{"compound": "Ti₅Fe₄Co", "space_group": "P4/mmm", "method": "r2SCAN", "Co-site V_zz [×10²¹ V/m²]": -0.18, "electric field gradient asymmetry η at the cobalt nucleus": 0.00, "unsigned quadrupole coupling constant (QCC) of Co [MHz]": 1.84, "highest Co NQR frequency [MHz]": 0.394}
{"compound": "Ca₄BiSbN", "space_group": "I4mm", "method": "r2SCAN+rVV10", "Bi-site V_zz [×10²¹ V/m²]": -6.44, "electric field gradient asymmetry η at the bismuth nucleus": 0.00, "unsigned quadrupole coupling constant (QCC) of Bi [MHz]": 65.7, "highest Bi NQR frequency [MHz]": 11.0, "N-site V_zz [×10²¹ V/m²]": 1.31, "electric field gradient asymmetry η at the nitrogen nucleus": 0.00}
{"compound": "LaMgCu4", "space_group": "F-43m", "method": "r2SCAN", "La-site V_zz [×10²¹ V/m²]": 0.00, "Mg-site V_zz [×10²¹ V/m²]": 0.00, "Cu-site V_zz [×10²¹ V/m²]": -4.12, "electric field gradient asymmetry η at the copper nucleus": 0.00, "unsigned quadrupole coupling constant (QCC) of Cu [MHz]": 21.9, "highest Cu NQR frequency [MHz]": 11.0}
{"compound": "Na₄NiRuO₆", "space_group": "C2", "method": "r2SCAN+U", "Ni-site V_zz [×10²¹ V/m²]": -3.69, "electric field gradient asymmetry η at the nickel nucleus": 0.10, "unsigned quadrupole coupling constant (QCC) of Ni [MHz]": 14.5, "highest Ni NQR frequency [MHz]": 7.24, "Ru-site V_zz [×10²¹ V/m²]": 3.50, "electric field gradient asymmetry η at the ruthenium nucleus": 0.73}
{"compound": "Nb₄GaC₂Sb", "space_group": "P6̄m2", "method": "r2SCAN", "Sb-site V_zz [×10²¹ V/m²]": -15.9, "electric field gradient asymmetry η at the antimony nucleus": 0.00, "unsigned quadrupole coupling constant (QCC) of Sb [MHz]": 209, "highest Sb NQR frequency [MHz]": 62.7}
{"compound": "CaMg14MnO16", "space_group": "Pmmm", "method": "r2SCAN+U", "Ca-site V_zz [×10²¹ V/m²]": -3.40, "electric field gradient asymmetry η at the calcium nucleus": 0.61, "unsigned quadrupole coupling constant (QCC) of Ca [MHz]": 3.35, "highest Ca NQR frequency [MHz]": 0.690, "Mn-site V_zz [×10²¹ V/m²]": -4.52, "electric field gradient asymmetry η at the manganese nucleus": 0.80}
{"compound": "ZrPdSb", "space_group": "Pnma", "method": "r2SCAN", "Zr-site V_zz [×10²¹ V/m²]": -4.44, "electric field gradient asymmetry η at the zirconium nucleus": 0.58, "unsigned quadrupole coupling constant (QCC) of Zr [MHz]": 18.9, "highest Zr NQR frequency [MHz]": 5.35, "Pd-site V_zz [×10²¹ V/m²]": -1.88, "electric field gradient asymmetry η at the palladium nucleus": 0.56}
{"compound": "Mg3RhPd2In3", "space_group": "P-62m", "method": "r2SCAN", "Mg-site V_zz [×10²¹ V/m²]": -0.41, "electric field gradient asymmetry η at the magnesium nucleus": 0.36, "unsigned quadrupole coupling constant (QCC) of Mg [MHz]": 1.95, "highest Mg NQR frequency [MHz]": 0.571, "Rh-site V_zz [×10²¹ V/m²]": 3.15, "electric field gradient asymmetry η at the rhodium nucleus": 0.00}
{"compound": "La₈RuSn₂", "space_group": "C2/m", "method": "r2SCAN", "Ru-site V_zz [×10²¹ V/m²]": 13.0, "electric field gradient asymmetry η at the ruthenium nucleus": 0.98, "unsigned quadrupole coupling constant (QCC) of Ru [MHz]": 145, "highest Ru NQR frequency [MHz]": 38.4, "Sn-site V_zz [×10²¹ V/m²]": -5.38, "electric field gradient asymmetry η at the tin nucleus": 0.85}
{"compound": "C₁₀H₆Br₄Cl₂CoN₂", "space_group": "P4̄b2", "method": "r2SCAN+rVV10", "Cl-site V_zz [×10²¹ V/m²]": -8.20, "electric field gradient asymmetry η at the chlorine nucleus": 0.65, "unsigned quadrupole coupling constant (QCC) of Cl [MHz]": 16.2, "highest Cl NQR frequency [MHz]": 8.65}
{"compound": "VS₃O₉", "space_group": "Cc", "method": "r2SCAN+U", "V-site V_zz [×10²¹ V/m²]": 2.46, "electric field gradient asymmetry η at the vanadium nucleus": 0.62, "unsigned quadrupole coupling constant (QCC) of V [MHz]": 3.10, "highest V NQR frequency [MHz]": 0.637}
{"compound": "NiAl6", "space_group": "Cmcm", "method": "r2SCAN", "Ni-site V_zz [×10²¹ V/m²]": 1.13, "electric field gradient asymmetry η at the nickel nucleus": 0.58, "unsigned quadrupole coupling constant (QCC) of Ni [MHz]": 4.44, "highest Ni NQR frequency [MHz]": 2.34}
{"compound": "C₆H₂₆As₂Mn₃N₈S₆", "space_group": "P1̄", "method": "r2SCAN+rVV10", "As-site V_zz [×10²¹ V/m²]": -19.1, "electric field gradient asymmetry η at the arsenic nucleus": 0.04, "unsigned quadrupole coupling constant (QCC) of As [MHz]": 144, "highest As NQR frequency [MHz]": 71.9}
{"compound": "CaAu₆Ga₃", "space_group": "P1", "method": "r2SCAN", "Ca-site V_zz [×10²¹ V/m²]": -0.94, "electric field gradient asymmetry η at the calcium nucleus": 0.79, "unsigned quadrupole coupling constant (QCC) of Ca [MHz]": 0.932, "highest Ca NQR frequency [MHz]": 0.186}
{"compound": "CsK₂IBr₄", "space_group": "C2/c", "method": "r2SCAN+rVV10", "Cs-site V_zz [×10²¹ V/m²]": -9.09, "electric field gradient asymmetry η at the cesium nucleus": 0.59, "unsigned quadrupole coupling constant (QCC) of Cs [MHz]": 0.754, "highest Cs NQR frequency [MHz]": 0.156, "I-site V_zz [×10²¹ V/m²]": 177, "electric field gradient asymmetry η at the iodine nucleus": 0.02}
{"compound": "Rb₂CaInBr₅", "space_group": "Cmc2₁", "method": "r2SCAN+rVV10", "Ca-site V_zz [×10²¹ V/m²]": -1.60, "electric field gradient asymmetry η at the calcium nucleus": 0.68, "unsigned quadrupole coupling constant (QCC) of Ca [MHz]": 1.58, "highest Ca NQR frequency [MHz]": 0.321, "In-site V_zz [×10²¹ V/m²]": -6.82, "electric field gradient asymmetry η at the indium nucleus": 0.15}